{"compound": "V2SiC", "space_group": "P63/mmc", "method": "r2SCAN", "shear modulus μ [GPa]": 132, "Young's modulus E [GPa]": 330}
{"compound": "CrN2", "space_group": "P63/mmc", "method": "PBE", "shear modulus μ [GPa]": 234, "Young's modulus E [GPa]": 564}
{"compound": "Y2O2(SO4)", "space_group": "C2/c", "method": "r2SCAN", "shear modulus μ [GPa]": 52, "Young's modulus E [GPa]": 139}
{"compound": "Co₃Be₇Si₂", "space_group": "I4/mmm", "method": "r2SCAN", "shear modulus μ [GPa]": 106, "Young's modulus E [GPa]": 266}
{"compound": "Ru₂ReGa", "space_group": "Fm3̄m", "method": "r2SCAN", "shear modulus μ [GPa]": 111, "Young's modulus E [GPa]": 292}
{"compound": "K₂TcI₆ (potassium hexaiodotechnetate(IV))", "space_group": "I4/m", "method": "r2SCAN+rVV10", "shear modulus μ [GPa]": 6, "Young's modulus E [GPa]": 16}
{"compound": "cristobalite-type boron arsenate", "method": "PBE", "shear modulus μ [GPa]": 43, "Young's modulus E [GPa]": 102}
{"compound": "Ti5Be2B4", "space_group": "P-4m2", "method": "r2SCAN", "shear modulus μ [GPa]": 155, "Young's modulus E [GPa]": 358}
{"compound": "Y₂Ir₅B₂", "space_group": "R3̄m", "method": "PBE", "shear modulus μ [GPa]": 96.9, "Young's modulus E [GPa]": 253}
{"compound": "PtCu₂Zn₅", "space_group": "I4/mmm", "method": "r2SCAN", "shear modulus μ [GPa]": 34.6, "Young's modulus E [GPa]": 95.9}
{"compound": "B2 HoRh", "method": "PBE", "shear modulus μ [GPa]": 37, "Young's modulus E [GPa]": 100}
{"compound": "LiScZn₂Ge₂", "space_group": "P3̄m1", "method": "r2SCAN", "shear modulus μ [GPa]": 49.5, "Young's modulus E [GPa]": 122}
{"compound": "Nd₂RuOs₃B₄", "space_group": "C2", "method": "PBE", "shear modulus μ [GPa]": 60, "Young's modulus E [GPa]": 163}
{"compound": "stannite CFTS", "method": "r2SCAN", "shear modulus μ [GPa]": 29, "Young's modulus E [GPa]": 78}
{"compound": "LaLuAl2O6", "space_group": "Pmn21", "method": "r2SCAN", "shear modulus μ [GPa]": 121, "Young's modulus E [GPa]": 304}
{"compound": "ordered K₀.₅Na₀.₅VO₃", "space_group": "C2/c", "method": "r2SCAN", "shear modulus μ [GPa]": 21, "Young's modulus E [GPa]": 54}
{"compound": "Sc₃Al₂N₄", "space_group": "R3̄m", "method": "r2SCAN", "shear modulus μ [GPa]": 92, "Young's modulus E [GPa]": 235}
{"compound": "Mg₂Ag", "space_group": "Pnma", "method": "PBE", "shear modulus μ [GPa]": 20, "Young's modulus E [GPa]": 53}
{"compound": "baddeleyite-type niobium oxynitride", "space_group": "P2₁/c", "method": "r2SCAN", "shear modulus μ [GPa]": 123.9, "Young's modulus E [GPa]": 321}
{"compound": "NdThOs3Si3", "space_group": "P4/nmm", "system": "no spin", "method": "r2SCAN", "shear modulus μ [GPa]": 72.1, "Young's modulus E [GPa]": 182}
{"compound": "ScCo3BeB", "space_group": "P6/mmm", "system": "no spin", "method": "r2SCAN", "shear modulus μ [GPa]": 92, "Young's modulus E [GPa]": 238}
{"compound": "CaIrP", "space_group": "I4₁md", "method": "r2SCAN", "shear modulus μ [GPa]": 43, "Young's modulus E [GPa]": 116}
{"compound": "Sr2TaO3(BO3)", "space_group": "P21", "method": "r2SCAN", "shear modulus μ [GPa]": 53, "Young's modulus E [GPa]": 136}
{"compound": "Pt2HfGa", "space_group": "P63/mmc", "method": "r2SCAN", "shear modulus μ [GPa]": 74.1, "Young's modulus E [GPa]": 198}
{"compound": "PbMnO(BO₃)", "space_group": "Pnma", "method": "r2SCAN+U", "shear modulus μ [GPa]": 31, "Young's modulus E [GPa]": 81}
{"compound": "AlGe₂TaO₆", "space_group": "R3", "method": "r2SCAN", "shear modulus μ [GPa]": 25, "Young's modulus E [GPa]": 62}
{"compound": "PtGeSe", "space_group": "Pca21", "method": "r2SCAN", "shear modulus μ [GPa]": 77, "Young's modulus E [GPa]": 194}
{"compound": "K₄Li₃As₇Te₇O₄₂", "space_group": "P312", "method": "r2SCAN+rVV10", "shear modulus μ [GPa]": 40, "Young's modulus E [GPa]": 102}
{"compound": "LaRuAgP2", "space_group": "P4/nmm", "system": "no spin", "method": "r2SCAN", "shear modulus μ [GPa]": 50, "Young's modulus E [GPa]": 127}
{"compound": "KCd3InO5", "space_group": "R3m", "method": "r2SCAN", "shear modulus μ [GPa]": 33, "Young's modulus E [GPa]": 91}
{"compound": "NaBa₄TlBi₄", "space_group": "I222", "method": "r2SCAN+rVV10", "shear modulus μ [GPa]": 13, "Young's modulus E [GPa]": 34}
{"compound": "HoNiC₂", "space_group": "Amm2", "method": "PBE", "shear modulus μ [GPa]": 99, "Young's modulus E [GPa]": 246}